First-principles data

Compound, System, Method, Remark, Result
"magnesium- and tungsten-codoped HfO2, space group Pbcn (No. 60), cation-site fractions 3.12% Mg and 3.12% W", "fully relaxed, single Hf30MgWO64 SQS", r²SCAN+rVV10, not checked against measurements, pseudocubic short-axis length 4.887 Å; intermediate-length cell edge in the pseudocubic setting 5.197 Å; maximum pseudocubic lattice parameter 5.710 Å
HfF4 (-111), "reaction Hf(CH3)3* + F* + Al(CH3)3(g) → Hf(CH3)4* + AlF(CH3)2(g) at a top Hf atom (originally bonded to 6 F), periodic surface cell, 1.78 nm² in area", r²SCAN+rVV10, not checked against measurements, ligand uptake energy (negative = exothermic) 1.13 eV
cyclo[C(CH2CH2)CHCHCHCH]* + O* → cyclo[C(CH2CH)CHCHCHCH]* + OH* on Ir(100), -, RPBE//rev-vdW-DF2, a lower minimum lies just before the saddle, reaction barrier referenced to the separately adsorbed reactants 0.82 eV
amorphous oxide with a metal composition of In:Ga:Zn = 1:1:4, "O atom (bonded to 2 Ga and 1 Zn; 3.22 Å from the defect) at an O vacancy (charge +2; the missing O was bonded to 1 Ga and 2 Zn; nearest metals Zn at 2.1 Å, Zn at 2.3 Å, Ga at 2.9 Å, Zn at 3.1 Å and Zn at 3.2 Å)", r²SCAN, "not checked against measurements; a learned potential made the glass; without the cell's charged background, about 0.2 eV higher per unit of positive charge; with the core hole its sign may differ", "initial-state ΔBE(O 1s) vs. the O mean in the defect-free film 0.46 eV; O 1s binding energy shift in the initial-state approximation, relative to the same atom without the defect 0.19 eV"